Crystal	System	Functional	Remark	Result
substrate-free ZrO2 film with a thickness of 8 cation layers, cut parallel to the (101) plane of the polar Pca21 crystal	polar axis c, 1×2 cell, with 1 × (O²⁻ added on the positive face and O²⁻ taken off on the negative face) per 74 Å² cell	r2SCAN+rVV10	not checked against measurements	average bond length of 2-fold coordinated O at the negative polar surface 2.03 Å; average Bader charge of 2-fold cation-coordinated oxygen at the negatively polarized surface -1.28 e; average bond length of 3-fold coordinated O at the negative polar surface 2.14 Å; average Bader charge of 3-fold cation-coordinated oxygen at the negatively polarized surface -1.32 e
substrate-free Hf0.5Zr0.5O2 film with a thickness of 12 cation layers, cut parallel to the (101) plane of the polar Pca21 crystal	polar axis c, Hf and Zr in alternate planes, bare	r2SCAN+rVV10	not checked against measurements; it may have no barrier to the lower form; only metastable	⟨M–O⟩ bond length of 2-coordinated O at the positive polar (P⁺) termination 2.01 Å; ⟨q_Bader⟩ of O_2c at the positive polar surface -1.25 e; ⟨M–O⟩ bond length of 3-coordinated O at the positive polar (P⁺) termination 2.14 Å; ⟨q_Bader⟩ of O_3c at the positive polar surface -1.32 e
free-standing (010) nanosheet of β-Ga2O3 (C2/m) containing 7 layers of cations	indexed on a 12.2 × 3.0 × 5.8 Å cell, bare	r2SCAN+rVV10	not checked against measurements; it may have no barrier to the lower form; only metastable	mean bond distance from O to its 2 nearest-neighbor cations at the surface where the vacuum level is higher 1.79 Å; avg. O Bader charge (bound to 2 cations, higher-E_vac face) -1.23 e; mean bond distance from O to its 3 nearest-neighbor cations at the surface where the vacuum level is higher 1.93 Å; avg. O Bader charge (bound to 3 cations, higher-E_vac face) -1.26 e
substrate-free HfO2 film with a thickness of 8 cation layers, cut parallel to the (011) plane of the polar Pca21 crystal	polar axis c, 1×2 cell, with 3 × (OH⁻ added on the positive face and H⁺ added on the negative face) per 74 Å² cell	r2SCAN+rVV10	not checked against measurements; it may have no barrier to the lower form; only metastable	average bond length of 2-fold coordinated O at the negative polar surface 2.02 Å; average Bader charge of 2-fold cation-coordinated oxygen at the negatively polarized surface -1.32 e; average bond length of 3-fold coordinated O at the negative polar surface 2.10 Å; average Bader charge of 3-fold cation-coordinated oxygen at the negatively polarized surface -1.31 e; ⟨d(M–OH)⟩ for OH bound to 1 cation on the P− face 2.00 Å; Bader charge averaged over OH species bonded to 1 cation at the surface with negative bound charge -0.67 e
a free-standing (100) film of 6 cation layers cut from rutile (P42/mnm) TiO2	2×2 cell, with 2 × (O added as a peroxide) on each face per 54 Å² cell	r2SCAN+rVV10	not checked against measurements	average surface M–O_2c bond length 1.83 Å; average Bader charge on surface O atoms bonded to 2 cations -1.04 e; average surface M–O_3c bond length 1.98 Å; average Bader charge on surface O atoms bonded to 3 cations -1.20 e; mean bond length of peroxide O bound to 2 cations (at the surface) 2.04 Å; mean Bader charge of peroxide O bound to 2 cations (at the surface) -0.56 e
5-cation-layer rutile (P42/mnm) GeO2(100) slab in vacuum	bare	r2SCAN+rVV10	not checked against measurements	average surface M–O_2c bond length 1.81 Å; average Bader charge on surface O atoms bonded to 2 cations -1.17 e; average surface M–O_3c bond length 1.93 Å; average Bader charge on surface O atoms bonded to 3 cations -1.27 e